Simulation summary

Within r2SCAN+rVV10, SiMe3(NMe2) adsorbed on bare MgO(100) (associative (non-dissociative) adsorption at 0.71 nm⁻²) is found to have a net Bader charge of the adsorbate of -0.09 e and an E_vac(after adsorption) − E_vac(before adsorption) of -0.43 eV. Within transition-state theory on rev-vdW-DF2//r2SCAN+rVV10, the reaction C4H10O3P* + H2 → BuPO3H2 + H* at a full inhibitor layer of butylphosphonic acid (bound by BuPO3H2 + OH* → PC4H10O3* + H2O; 3.3 per nm²) on amorphous HfO2 with 6.7 OH/nm² (10 Pa gas pressure, 1.19 nm² cell) (remark: r2SCAN+rVV10 missed its lab check on layers' densities and losses; one patch of a glass that a learned potential made; the loss may only thin the layer) is found to have a log10 of net reaction events per site per second at 150 °C, disregarding competing reactions of -31.0, a log10 of net reaction events per site per second at 250 °C, disregarding competing reactions of -23.1, a log10 of net reaction events per site per second at 350 °C, disregarding competing reactions of -17.7 and a log10 of net reaction events per site per second at 450 °C, disregarding competing reactions of -13.8. Within PBE0-D3(BJ)//ωB97X-D3(BJ), gaseous CH2Br (name: bromomethyl radical) (remark: not checked against measurements) is found to have a vertical IE of 8.81 eV, a vertical first electron affinity of 0.08 eV, an adiabatic electron affinity EA_ad of 0.73 eV and a vertical photodetachment energy of the anion of 1.65 eV. Within r2SCAN+rVV10, the reaction HF(g) → HF(surface, split or whole) on restructured pre-fluorinated rutile TiO2(110) carrying terminal and bridge-bonded F, following adsorption of 7.0 HF molecules per nm² (A = 1.15 nm² per surface cell) (remark: not checked against measurements; a rebuilt layer, which a real surface needn't reach; sensitive to the slab's thickness) is found to have an integral reaction energy at this coverage, averaged from zero coverage of -0.94 eV and a mean differential reaction energy over the coverage step from 5.2 per nm² to this coverage of -0.74 eV. Within r2SCAN+rVV10, the etch step (*Si)SiF3 + HCl(g) → *SiH + SiClF3(g) (HCl breaking the last Si-Si back bond; once the site has reacted with 2 F2) on fluorine-terminated silicon (111) with one Si-F bond per top-layer atom (1.15 nm² slab model) (remark: an adsorbed atom starts beneath the surface; other bonds change too) is found to have a ZPE correction to E_a (adsorbed state → TS) of -0.05 eV and a change in zero-point energy from the separated reactants to the transition state of -0.02 eV. interstitial O in amorphous In-Ga-Zn oxide (In:Ga:Zn = 3:2:1) (at a site where it rests at charge 0 as a peroxide ion, with O bonded to Ga at 1.86 Å, In at 2.18 Å, and O bonded to Ga at 2.16 Å, In at 2.17 Å) was studied in r²SCAN (remark: a learned potential made the glass; not checked against measurements, and a related check on crystals missed; the RPA puts such levels lower in energy; one site in one model), where its E_CBM - E(0/2-) equals 0.44 eV. Within transition-state theory on optB88-vdW//r2SCAN+rVV10, the reaction aniline → C6H6N* + H* (by C-H scission, with the H going to the surface's O) on (2×1) oxygen-covered W(110) surface (½ ML in threefold sites) (10 Pa gas pressure, 1.13 nm² cell) (remark: r2SCAN+rVV10 missed its lab check on sticking probabilities; the product can fall back, so it assumes a further step that takes 1 s; with estimated vibrations) is found to have a log10 of net reaction events per site per second at 150 °C, disregarding competing reactions of -12.2, a log10 of net reaction events per site per second at 250 °C, disregarding competing reactions of -12.1, a log10 of net reaction events per site per second at 350 °C, disregarding competing reactions of -12.5 and a log10 of net reaction events per site per second at 450 °C, disregarding competing reactions of -12.8. Within PBEsol on r2SCAN+rVV10 geometries, TiO2 (anatase, 8 f.u.) with Ti partially replaced by 2 Ga and 1 W (lowest-energy ordering found, mechanically free, monoclinic Cm, ideal anatase axes chosen so that a ≤ b) (remark: not checked against measurements) is found to have an average a-axis dynamical effective charge of titanium of 6.26 e, a mean Born effective charge Z*_bb of Ti of 6.09 e, a Born effective charge along c averaged over all Ti ions of 5.20 e, an average a-axis dynamical effective charge of gallium of 4.07 e, a mean Born effective charge Z*_bb of Ga of 4.19 e and a Born effective charge along c averaged over all Ga ions of 3.84 e. Within r2SCAN+rVV10, the etch step (*O)2SiF2 + CH3F(g) → (*O)SiF3 + *OCH3 (CH3F breaking the Si-O back bond) on α-quartz SiO2(0001) surface with 9.7 F atoms/nm² (1.44 nm² slab model) (remark: one edge is a state of the slab's back) is found to have a calculated gap between the highest occupied and lowest unoccupied levels of the thin slab before reaction, including surface states of 6.57 eV, a calculated energy gap E_g of the thin slab with its surface states at the transition state of 3.24 eV and a calculated band gap of the thin slab with adsorbed products, including surface states of 5.72 eV. A Ta_In center in indium(III) antimonide-I was studied in HSE06 (remark: an unsure finite-size correction; spin-orbit coupling matters here, and is left out; less sure for a partly filled d or f shell; this method missed its lab check), where its E(+/0) - E_VBM equals 0.14 eV and its E_CBM - E(+/0) equals 0.22 eV. Within r2SCAN-D4//ωB97X-D3(BJ), gaseous GaCl(NMe3) (name: chloro(trimethylamine)gallium) (remark: not checked against measurements; more diffuse functions might bind the anion more; the ion is at best metastable) is found to have a vertical photodetachment energy of the anion of 0.21 eV. A Zn atom (bonded to 4 O; 3.48 Å from the defect) at interstitial H (charge +1; as a hydroxyl; nearest metals Zn at 2.5 Å, In at 2.5 Å, In at 2.6 Å, Ga at 2.7 Å and In at 3.1 Å) in amorphous In-Ga-Zn-O (In:Ga:Zn = 2:1:1) was studied in r²SCAN (remark: such values missed their lab check; a learned potential made the glass), where its ⁶⁷Zn NQCC (C_Q) equals -24.5 MHz and its EFG tensor asymmetry equals 0.86. Within PBE0-D3(BJ)//ωB97X-D3(BJ), gaseous BHEt (name: ethylhydridoboron) (remark: not checked against measurements; a ground state's spin is unsure) is found to have an adiabatic electron affinity EA_ad of 0.02 eV and a vertical photodetachment energy of the anion of 0.26 eV. An O atom (bonded to 1 In, 1 Ga and 2 Zn; 2.59 Å from the defect) at interstitial H (charge -1; as H on metal; nearest metals Zn at 1.7 Å, In at 2.0 Å, Ga at 2.5 Å, Zn at 3.0 Å and In at 3.1 Å) in amorphous In-Ga-Zn-O (In:Ga:Zn = 4:2:3) was studied in r²SCAN (remark: such values missed their lab check; a learned potential made the glass; usually not the lowest form at this charge; includes a lasting rearrangement of the glass), where its oxygen-17 quadrupolar coupling C_Q equals -1.79 MHz and its EFG tensor asymmetry equals 0.78. A P_Al center in alpha-aluminium oxide (R-3c) (neutral, defect concentration 1 × 10²⁰ cm⁻³) was studied in HSE06 (partly with r2SCAN force constants) + T-matrix and Boltzmann transport (remark: the same calculation in r2SCAN missed its lab check), where its mean defect-induced phonon scattering rate at 2 THz equals 0.57 ns⁻¹, its mean defect-induced phonon scattering rate at 3 THz equals 3.4 ns⁻¹, its mean defect-induced phonon scattering rate at 4 THz equals 14 ns⁻¹, its mean defect-induced phonon scattering rate at 6 THz equals 170 ns⁻¹, its mean defect-induced phonon scattering rate at 8 THz equals 160 ns⁻¹ and its mean defect-induced phonon scattering rate at 12 THz equals 150 ns⁻¹. gaseous MoCl2(PMe3) (name: dichloro(trimethylphosphine)molybdenum) was studied in ωB97M-V//ωB97X-D3(BJ), where its contribution of molybdenum 4d atomic orbitals to the molecular orbital that loses an electron on vertical ionization equals 71 %, its contribution of chlorine 3p atomic orbitals to the molecular orbital that loses an electron on vertical ionization equals 26 % and its rms radius of the hole orbital for vertical ionization equals 1.6 Å.